Task: estimate the HSE06-D3(BJ)//r²SCAN+rVV10 result for the etch step Cl2(g) → Cl (on a further Si) + Cl (on a further Si), with the surface's Si-Si and Si-Si and Si-H parted (the first reaction of Cl2 near the Si-Si back bond of (*Si)2SiCl2; once the site has reacted with 1 HCl) on Si(111) terminated with one H per outermost Si atom (1.15 nm² cell) (remark: r2SCAN+rVV10 missed its lab check on barriers; another bond may react more easily; its electronic state is in doubt).
Answer: intrinsic barrier from the adsorbed state 0.93 eV, apparent activation barrier relative to the separated reactants 0.66 eV, reverse activation barrier, E_a,rev 1.63 eV and highest overall barrier between any state and a later state on the energy profile 0.93 eV

Q: What does HSE06-D3(BJ)//r²SCAN+rVV10 give for the reaction O-[C4H12NSi]* + MoCl5 → O-MoCl4* + [C4H12NSi]Cl at a full inhibitor layer of bis(dimethylamino)dimethylsilane (bound by SiMe2(NMe2)2 + H* → SiC4H12N* + C2H7N; 0.7 per nm²) on methylated amorphous SiO2 with 2.8 Si-CH3/nm² and 1.4 OH/nm² (model of SiOCH) (1.45 nm² cell) (remark: not checked against measurements; its electronic state is in doubt; one patch of a glass that a learned potential made; the adsorbed precursor is ionized, so this holds only at about one per cell; the slab may have a lower form)?
A: The transition-state energy relative to the adsorbed state is 2.97 eV.